hexagonal Mg₄Ga₃ (P6₃/m) by DFT (r2SCAN) -> states at the Fermi level 0.37 per eV per atom
cubic TiCo₃H (Pm3̄m) by DFT (r2SCAN) -> states at the Fermi level 0.48 per eV per atom
tetragonal PtAsO₄ (I4₁md) by DFT (r2SCAN) -> states at the Fermi level 0.26 per eV per atom
trigonal Hf₂Ni₃CuIn₂ (P3m1) by DFT (r2SCAN) -> states at the Fermi level 0.42 per eV per atom
ZnRh3O6 (Cmmm) by DFT (r2SCAN) -> states at the Fermi level 0.48 per eV per atom
tetragonal RhIr₄ (I4/m) by DFT (r2SCAN) -> states at the Fermi level 0.99 per eV per atom
tetragonal Zr₃Al (I4/mmm) by DFT (r2SCAN) -> states at the Fermi level 0.94 per eV per atom
LuTc4Ge2 (Cmmm) by DFT (r2SCAN) -> states at the Fermi level 0.75 per eV per atom
RhZn6 (Cmmm) by DFT (r2SCAN) -> states at the Fermi level 0.34 per eV per atom
orthorhombic Ti₆Fe₅Co (Cmmm) by DFT (r2SCAN) -> states at the Fermi level 0.37 per eV per atom
Y3Mg3PdCuAl (P-6) by DFT (r2SCAN) -> states at the Fermi level 0.82 per eV per atom
cubic YPdZnIn (F4̄3m) by DFT (r2SCAN) -> states at the Fermi level 0.37 per eV per atom